First-principles data

According to r2SCAN meta-GGA, ScMn6As4 (space group P-6m2) has a bulk resistivity times mean free path along the axis where the product is largest of 38.7 ×10⁻¹⁶ Ω m² and a spin polarization of the current of 8 %.
At the r2SCAN meta-GGA level, Mg2InAl (space group R-3m) shows a bulk resistivity times mean free path along the axis where the product is largest of 9.99 ×10⁻¹⁶ Ω m².
At the r2SCAN meta-GGA level, Sn6CoY2 (space group Cmmm) shows a bulk resistivity times mean free path along the axis where the product is largest of 40.6 ×10⁻¹⁶ Ω m².
At the r2SCAN meta-GGA level, AlZn2Ir (space group I4/mmm) shows a bulk resistivity times mean free path along the axis where the product is largest of 19.8 ×10⁻¹⁶ Ω m².
According to r2SCAN meta-GGA, In4Pd2IrBa (space group R-3m) has a bulk resistivity times mean free path along the axis where the product is largest of 44.2 ×10⁻¹⁶ Ω m².
At the r2SCAN meta-GGA level, Ni2Ti3Zr2 (space group C2/m) shows a bulk resistivity times mean free path along the axis where the product is largest of 24.2 ×10⁻¹⁶ Ω m².
At the r2SCAN meta-GGA level, In3AuIr (space group P2) shows a bulk resistivity times mean free path along the axis where the product is largest of 34.1 ×10⁻¹⁶ Ω m².
According to r2SCAN meta-GGA, RhMgCa (space group P-62m) has a bulk resistivity times mean free path along the axis where the product is largest of 23.5 ×10⁻¹⁶ Ω m².
According to r2SCAN meta-GGA, Y2La2Ca (space group R-3m) has a bulk resistivity times mean free path along the axis where the product is largest of 30.3 ×10⁻¹⁶ Ω m².
At the r2SCAN meta-GGA level, NbHf2N3 (space group C2/m) shows a bulk resistivity times mean free path along the axis where the product is largest of 12.7 ×10⁻¹⁶ Ω m².
At the r2SCAN+rVV10 level, InSr3O (space group P6_3/mmc) shows a bulk resistivity times mean free path along the axis where the product is largest of 52.5 ×10⁻¹⁶ Ω m² and a spin polarization of the current of -57 %.
At the r2SCAN meta-GGA level, CoFe2 (space group Cmcm) shows a bulk resistivity times mean free path along the axis where the product is largest of 11.4 ×10⁻¹⁶ Ω m² and a spin polarization of the current of 80 %.
According to r2SCAN+rVV10, ThCeLi2Te4 (space group P2/m) has a bulk resistivity times mean free path along the axis where the product is largest of 71.5 ×10⁻¹⁶ Ω m².
According to r2SCAN meta-GGA, iridium trioxide (IrO3) (space group R-3c) has a bulk resistivity times mean free path along the axis where the product is largest of 16.4 ×10⁻¹⁶ Ω m².
According to r2SCAN meta-GGA, Y2ScPt2 (space group P4/mbm) has a bulk resistivity times mean free path along the axis where the product is largest of 35.6 ×10⁻¹⁶ Ω m².
According to r2SCAN meta-GGA, SnPd3Ba2 (space group R-3m) has a bulk resistivity times mean free path along the axis where the product is largest of 21.2 ×10⁻¹⁶ Ω m².
At the r2SCAN meta-GGA level, CuFeGe4 (space group I4/mcm) shows a bulk resistivity times mean free path along the axis where the product is largest of 32.4 ×10⁻¹⁶ Ω m².
At the r2SCAN meta-GGA level, Zn2Ir4FeTi (space group P4/mmm) shows a bulk resistivity times mean free path along the axis where the product is largest of 24.5 ×10⁻¹⁶ Ω m² and a spin polarization of the current of 51 %.
According to r2SCAN meta-GGA, Sc2Ni9Sn (space group P4/mmm) has a bulk resistivity times mean free path along the axis where the product is largest of 25.3 ×10⁻¹⁶ Ω m² and a spin polarization of the current of 5 %.
At the r2SCAN meta-GGA level, Al2Ga5Mg2 (space group P-1) shows a bulk resistivity times mean free path along the axis where the product is largest of 16.1 ×10⁻¹⁶ Ω m².
According to r2SCAN meta-GGA, Ga2Pd9Nb (space group P4/mmm) has a bulk resistivity times mean free path along the axis where the product is largest of 30.1 ×10⁻¹⁶ Ω m².
According to r2SCAN meta-GGA, Cu4Zr2As5 (space group I4/mmm) has a bulk resistivity times mean free path along the axis where the product is largest of 83.5 ×10⁻¹⁶ Ω m².
According to r2SCAN meta-GGA, AuPdCaGe2 (space group I-4m2) has a bulk resistivity times mean free path along the axis where the product is largest of 14.1 ×10⁻¹⁶ Ω m².
According to r2SCAN meta-GGA, PtCrTi2 (space group P4/mmm) has a bulk resistivity times mean free path along the axis where the product is largest of 23.4 ×10⁻¹⁶ Ω m² and a spin polarization of the current of -17 %.